DFT results

| crystal | system | method | remark | result |
|---|---|---|---|---|
| amorphous In-Ga-Zn oxide (In:Ga:Zn = 5:1:3) | O atom (bonded to 4 In at 2.11 to 2.21 Å), defect-free, quenched sample 5 | r²SCAN | such values missed their lab check; a learned potential made the glass | ¹⁷O quadrupole coupling C_Q (eQV_zz/h) 2.27 MHz; asymmetry ηQ of the quadrupole coupling tensor 0.17 |
| initially unpassivated ZrN(100) with oxygen adsorbed to an areal density of 19.1 atoms/nm² | removal of one surface atom as Zr(g), surface unit cell of 0.84 nm² | RPBE//r2SCAN+rVV10 | not checked against measurements; a rebuilt layer, which a real surface needn't reach; an upper bound; the slab may be too thin | energy of removal at the most favourable site found, using surface ligands where any are needed 11.89 eV |
| clean Co(0001) | surface Co atom (bonded to 9 Co, and to Ti of the adsorbate; level with the adsorbate-free surface's top heavy atom; one of 2 alike) beside the adsorbed product of the step Ti(NMe2)4 → Ti(NMe2)3* + NMe2*, at a coverage of 1.19/nm² | RPBE ΔSCF on r2SCAN+rVV10 geometries | its lab check passed, but had no case like this; its calibration, in a metal, may not carry over; the product may have lower forms; about the mean of a spin-split line | Co 2p3/2 binding energy (referenced to the Fermi level, calibrated to one measured line) 778.23 eV |
| θ-TaN(0001), with a full layer of NH in the places of the next N | Si atom (in C3H9Si; bonded to 3 C, and to N of the surface) of the adsorbed product of the step N-H* + SiMe3(NMe2) → N-SiMe3* + HNMe2, coverage 1.12 per nm² | PBEsol ΔSCF on r2SCAN+rVV10 geometries | its lab check passed, but had no case like this; an idealized termination; the program warned about the relaxation's electronic state; the slab is probably too thin, so it may be 0.4 eV off; the product may have lower forms; the hole is probably overscreened in this small cell | Si 2p3/2 binding energy (referenced to the Fermi level, calibrated to one measured line) 100.51 eV |